Calculated properties

Crystal, Symmetry, Case, Functional, Remark, Result
single Mn atom adsorbed on Mo(211), -, -, transition-state theory on RPBE with r2SCAN+rVV10's prefactor, "the same calculation in r2SCAN+rVV10 missed its lab check on barriers; the prefactor is assumed, and may be tenfold off", rate per path of exchange with a surface atom (25 °C) 1.1e-12 s⁻¹; rate per path of exchange with a surface atom (100 °C) 8.7e-08 s⁻¹; rate per path of exchange with a surface atom (250 °C) 0.034 s⁻¹; rate per path of exchange with a surface atom (400 °C) 43 s⁻¹
B2H6 adsorbed on the clean GaN(10-10) surface, -, "coverage 1.01 per nm², reacted: 1 of its B on 1 N, 1 of its H on 1 Ga, rearranged, and in the adsorbate 1 B-H bond opened", rev-vdW-DF2//r2SCAN+rVV10, not checked against measurements; other products may be lower, reactive adsorption energy from the gas (negative if exothermic) -1.93 eV
m-hafnium(IV) oxide, -, "pair made of a Cu interstitial and a La dopant on a Hf site, net magnetization 1 μB (q = -1), 0 μB (q = -2)", DD-r2SCAN, one charge is never the lowest (negative U); such values missed their lab check, vertical emission energy if radiative (electron capture at charge -1) 0.23 eV; vertical photoionization energy (electron release from charge -2) 2.27 eV
AlN(0001) with 75% OH and 25% H2O on the top-layer Al sites, -, "Cl atom (in ClH2Si; bonded to Si; accepting 2 H bonds from O) of reacted SiH2Cl2 (split into ClH2Si (on O) and Cl (with no bond to the surface)), coverage 1.00 × 10¹⁴ cm⁻²", r2SCAN ΔSCF on r2SCAN+rVV10 geometries, "not checked against measurements; the slab has an unscreened polarization field; the surface is metastable, as it has a lower form; other products may be lower", core-level Cl 2p3/2 binding-energy shift (relative to Cl bonded to Si in gaseous SiH2Cl2) -2.10 eV; initial-state part of the Cl 2p3/2 shift (relative to Cl bonded to Si in gaseous SiH2Cl2) -0.89 eV; final-state (screening) part of the Cl 2p3/2 shift (relative to Cl bonded to Si in gaseous SiH2Cl2) -1.21 eV
reaction ScCp2Cl(g) + 5/2 Si2Cl6(g) → ScSi(s) + 4 SiCl4(g) + 5 C2H2(g), -, -, r2SCAN+rVV10//rev-vdW-DF2, "this method missed its lab check, putting depositions too far uphill", electronic reaction energy 12.74 eV; reaction free energy with each gas at 1 bar (200 °C) 8.22 eV; reaction free energy with each gas at 1 bar (300 °C) 7.39 eV; reaction free energy with each gas at 1 bar (400 °C) 6.56 eV
CH2CCH2 adsorbed on Hf/N-terminated HfN(100), -, -, r2SCAN+rVV10//rev-vdW-DF2, the same calculation in rev-vdW-DF2 missed its lab check on binding energies, harmonic free energy of adsorption at 10 Pa (200 °C) -1.22 eV; harmonic free energy of adsorption at 10 Pa (300 °C) -0.96 eV; harmonic free energy of adsorption at 10 Pa (400 °C) -0.70 eV
amorphous ternary oxide containing indium and zinc in a mole ratio of 1 to 1, -, "O atom (bonded to 3 In; 3.54 Å from the defect) at an O vacancy with one H 2.0 Å away (charge -1; as H on metal; the missing O was bonded to 3 In and 1 Zn; the metals nearest to the vacant site are Zn at 1.5 Å, In at 2.0 Å, In at 2.3 Å, In at 2.8 Å and In at 3.0 Å)", r2SCAN, "not checked against measurements; a learned potential made the glass; it may ionize in a larger cell; metals trap two of the electrons, and in HSE06 such forms are almost never as stable as charge +1; without the cell's charged background, about 0.2 eV higher per unit of positive charge; with the core hole its sign may differ", initial-state O 1s binding-energy shift (relative to its element's mean in the defect-free film) -0.21 eV; initial-state O 1s binding-energy shift (relative to the same atom without the defect) 0.03 eV
ZnO (zinc monoxide), -, "pair made of a Zn-site vacancy and a N dopant on an O site, total spin moment of 1 μB in the 0 charge state and 2 μB in the -1 charge state, with a metastable structure in the 0 charge state", DD-r2SCAN, "one charge is never the lowest (negative U); may be a broken-symmetry spin state; the carrier changes its orbital on the way; such barriers missed their lab check, and real ones can be far lower", Marcus capture barrier (hole capture at charge -1) 0.04 eV
VN (vanadium(III) nitride), "P-6m2, hexagonal", Os dopant on a N site, r2SCAN, -, Bader charge of Os -0.66 e; magnetic moment of Os 0.04 μB; relaxation volume 17.1 Å³; shortest Os-V distance 2.17 Å; shortest Os-N distance 2.23 Å
gas-phase dissociative electron attachment e⁻ + MnCp(CO)(PF3) → Mn(CO)(PF3) + Cp⁻, -, -, B2GP-PLYP-D3(BJ)//ωB97X-D3(BJ), not checked against measurements; a ground state's spin is unsure; spin-contaminated, thermochemical threshold energy at 0 K 2.21 eV
SiH3SiH2* on Si-terminated tetragonal WSi2(112) with Cl* preadsorbed at 8.0 nm⁻², -, slab area 1.24 × 10⁻¹⁴ cm² per cell, RPBE//rev-vdW-DF2, "the same calculation in rev-vdW-DF2 missed its lab check on clean surfaces; the surface itself rearranges; the layer rearranges into a higher form than its reference, and a lower one may exist; the layer has a lower arrangement that the search missed; may include a further rebuilding of the surface", formation energy (against SiH4(g) and H2(g)) 1.46 eV; change in adsorption energy from the clean surface (positive if weaker) 1.87 eV
short-circuited W(110)/Hf0.5Zr0.5O2(001)/W(110) capacitor with a polar Pca2_1 film, -, "8 cation planes thick, ordered alloy, bcc W strained to fit the film, abrupt single-domain model, polarization counted from cubic fluorite, with Ta in place of the metal of the electrode's first plane at its top interface, polarized toward the top interface, at the interface that the polarization points toward", r2SCAN+rVV10, not checked against measurements, areal density of contacts from the film's Zr to the electrode's Ta 16.4 per nm²; shortest length of contacts from the film's Zr to the electrode's Ta 2.92 Å; mean length of contacts from the film's Zr to the electrode's Ta 3.38 Å
4H-carborundum, -, "Pt dopant on a Si site, 4H polytype, charge -1, spin 3/2, on the hexagonal site of Si, about C3v symmetry, nucleus: C with 4 Si at 1.87 to 1.89 Å, 4.77 Å from the atom with the most spin, mean of 9 alike", r2SCAN on HSE06 geometries, -, net spin on the atom (in its Voronoi cell) 0.029 electrons
GaP (gallium monophosphide), -, "pair made of a Si dopant on a Ga site and an O dopant on a P site, charge 0, Cs symmetry, local vibrational mode: the highest of 6, shared by the defect's Si and O", r2SCAN, -, isotope shift of the harmonic wavenumber (¹⁸O in place of ¹⁶O at the defect's O) -33.1 cm-1; isotope shift of the harmonic wavenumber (³⁰Si in place of ²⁸Si at the defect's Si) -9.9 cm-1
cubic yttrium sesquioxide, -, "pair made of an O-site vacancy and a Hf dopant on an Y site, lowest-energy configuration for each charge state", HSE06, the supercell may bias an open shell's anisotropy; not checked against measurements, transition level above the valence band top at a hydrostatic volume change of -1.5% (0/-1) 5.425 eV; transition level above the valence band top at a hydrostatic volume change of +1.5% (0/-1) 5.295 eV; transition level above the valence band top at -2% biaxial strain in the (001) plane in the most favourable orientation (0/-1) 5.427 eV; transition level above the valence band top at +2% biaxial strain in the (001) plane in the most favourable orientation (0/-1) 5.202 eV; transition level above the valence band top at -1% strain under uniaxial stress along [110] in the most favourable orientation (0/-1) 5.358 eV; transition level above the valence band top at +1% strain under uniaxial stress along [110] in the most favourable orientation (0/-1) 5.328 eV
an extra Rh atom in borophosphosilicate glass with three B and two P to 14 Si, -, mean over cells' lowest sites, DD-PBE0 on r2SCAN geometries, not checked against measurements; the glass is a bond-switching model, transition level above valence band (+3/+2) 0.67 eV; transition level above valence band (+2/+1) 3.15 eV; transition level above valence band (+1/0) 6.78 eV; transition level above valence band (0/-1) 6.81 eV
Ti3SiC2 (titanium carbosilicide), "P63/mmc, hexagonal", Pt dopant on a Si site, RPBE on r2SCAN geometries, not checked against measurements, solution energy (against bulk Pt and bulk Si) 0.00 eV
Ga-doped wurtzite CdS (P6₃mc) with Ga on 1.39% of the Cd sites (2.8×10²⁰ cm⁻³), -, "periodic dopant array, charge state q = 0, cell fixed to the undoped r2SCAN+rVV10 lattice, no SOC", r2SCAN, the same calculation in HSE06 missed its lab check, theoretical change in the band gap on doping (between the host-like band edges) -0.032 eV
Zn at the Σ9 (221)[1-10] symmetric tilt grain boundary in fcc Rh, -, "solute in place of Rh, solute density per area 2.31 nm⁻²", r2SCAN + Landauer transport, this method missed its lab check on pure metals' clean boundaries; may not be converged, specific resistance added to the clean boundary's 0.080 fΩ m²; specific resistance 0.485 fΩ m²; mean electron reflection probability 52.2 %; Landauer conductance per area 1.077 ×10¹⁵ S/m²
exchange reaction TaH(CH3)2Cl2(g) + AlH3(g) → TaH2(CH3)Cl2(g) + AlH2(CH3)(g), -, -, PW6B95-D3(BJ)//ωB97X-D3(BJ), not checked against measurements, reaction enthalpy at 298 K 4.3 kJ/mol
baddeleyite (zirconium(IV) oxide), -, "pair made of an Y dopant on a Zr site and a Cl dopant on an O site, charge +1, spin 1/2, on the O site with 3 Zr at a mean 2.09 Å, about C1 symmetry, nucleus: O with 4 Zr at 2.17 to 2.28 Å, 2.82 Å from the atom with the most spin", HSE06, this charge is never the stable one, principal ¹⁷O hyperfine value (smallest in size) -0.65 MHz; principal ¹⁷O hyperfine value (middle in size) -0.71 MHz; principal ¹⁷O hyperfine value (largest in size) -12.6 MHz; core-polarization part of the isotropic ¹⁷O hyperfine coupling 3.11 MHz
amorphous ternary oxide containing gallium and zinc in a mole ratio of 5 to 1, -, O atom (of those within 4 Å) whose 1s level changes most at an O vacancy (charge 0), r2SCAN with half a core hole, such values missed their lab check; a learned potential made the glass; some sites include a lasting rearrangement of the glass, "shift of the centroid of the O K-edge absorption (relative to the same atom without the defect, mean over 32 sites) -0.16 eV; shift of the centroid of the O K-edge absorption (relative to the same atom without the defect, lowest of 32 sites) -0.79 eV; shift of the centroid of the O K-edge absorption (relative to the same atom without the defect, highest of 32 sites) 0.38 eV; scatter (1σ) of the shift of the centroid of the O K-edge absorption (over 32 sites) 0.26 eV; shift of the centroid of the O K-edge absorption (relative to the same atom without the defect, mean over the 3 sites where it's bonded to 2 Ga) -0.56 eV; shift of the centroid of the O K-edge absorption (relative to the same atom without the defect, mean over the 14 sites where it's bonded to 2 Ga and 1 Zn) -0.10 eV"
gaseous Ti(OtBu)2, -, name: bis(tert-butoxo)titanium, G0W0@ωB97X-D3(BJ)//ωB97X-D3(BJ), not checked against measurements, "binding energy of occupied level 1 (counted from the highest, with levels of like energy grouped) 6.4 eV; binding energy of occupied level 2 (counted from the highest, with levels of like energy grouped) 7.6 eV; binding energy of occupied level 3 (counted from the highest, with levels of like energy grouped) 9.8 eV; binding energy of occupied level 4 (counted from the highest, with levels of like energy grouped) 10.3 eV; binding energy of occupied level 5 (counted from the highest, with levels of like energy grouped) 12.4 eV; binding energy of occupied level 6 (counted from the highest, with levels of like energy grouped) 12.7 eV"
wurtzite BeO, P63mc, Ce on Be's site, DD-RSH-CAM, not checked against measurements, highest stable charge 2 e
"splitting in aqueous solution, by the F⁻ anion with the NH4⁺ cation, of the Si–N bond in the SiH(OH)2-NHSiH3 cluster used to model silicon nitride", -, "reactants plus 3 explicit H2O, preformed etchant complex conc. 1 M, associative mechanism", ωB97M-V/SMD//B3LYP-D4, this method missed its lab check, electronic energy of the product complex relative to the separated reactants -68.4 kJ/mol
"alpha-AlF3 (01-12), 6-fold coordinated site", -, "reaction Al(HCOO)3* → Al vacancy + Al(HCOO)3(g) at a top Al atom (originally bonded to 6 F), periodic surface cell, 1.92 nm² in area", r2SCAN+rVV10, not checked against measurements; a state may be metastable, desorption energy of the etch product 6.70 eV
BN, F-43m, "Cu on B's site, charge -1, spin 1/2, about Cs symmetry, nucleus: N with 3 B at 1.49 to 1.51 Å and 1 Cu at 1.81 Å, 1.81 Å from the atom with the most spin, mean of 2 alike", PBEsol on HSE06 geometries, -, isotropic ¹⁴N hyperfine coupling a 3.90 MHz; axial ¹⁴N hyperfine coupling b (A∥ = a + 2b) 5.65 MHz; quadrupole coupling eQVzz/h of ¹⁴N -1.48 MHz; net spin on the atom (in its Voronoi cell) 0.093 electrons
hydroxylated bixbyite In2O3(111) surface with 3.4 bridging OH groups per nm², -, "surface In atom (bonded to 5 O, and to O of the adsorbate; 1.7 Å below the adsorbate-free surface's top heavy atom; one of 2 alike) beside reacted acetic acid (split into C2H3O2 (on In) and H (on O)), coverage 0.56 × 10¹⁴ cm⁻²", HSE06 ΔSCF on r2SCAN+rVV10 geometries, "its calibration, in a metal, may not carry over; other products may be lower", "core-level In 3d5/2 binding energy (from the vacuum level of the adsorbate-free surface, calibrated to one measured line) 448.61 eV"
cubic dysprosium sesquioxide, -, "C interstitial, under the most favourable growth conditions for the dopant, Δμ_C = 0 eV relative to the elemental phase", r2SCAN with HSE06 band edges, a lower state may be missing; the guest's 4f shell is frozen; not checked against measurements, formation energy with Fermi level at valence band top (charge +2) -1.39 eV
second transition state in the aqueous oxidation of the Ge-Ge bond of GeH(OH)2-GeH3 (a cluster model of germanium) by ClO⁻, -, "3 further explicit waters, etchant at 1 mol/L, multistep oxidation; at this point: Ge-O forms, Ge-Ge breaks and O-Cl breaks", B3LYP-D4/C-PCM, -, Ge-Ge distance (bond to the leaving group) 2.571 Å; magnitude of the imaginary frequency 398 cm-1
atomic F on the Si-terminated NiSi2(111) surface, -, "the most weakly bound atom of an adsorbed layer of 9.8 F atoms/nm² (5 per cell), with the others left on the surface, most stable site", rev-vdW-DF2, "metastable, as a structure with another adatom moved lies lower", "largest displacement of a host atom (in the cell, from all its F atoms together) 0.85 Å; strain energy of the host lattice (in the cell, from all its F atoms together) 1.14 eV"
an adatom of Co on free-standing monolayer 1T-SnS2, -, -, rev-vdW-DF2, "at one charge the adatom has sunk in, nearly as a split interstitial; such values missed their lab check", transition level above valence band (+2/+1) -0.55 eV; transition level below conduction band (+2/+1) 2.04 eV; transition level relative to the vacuum level (+2/+1) -7.50 eV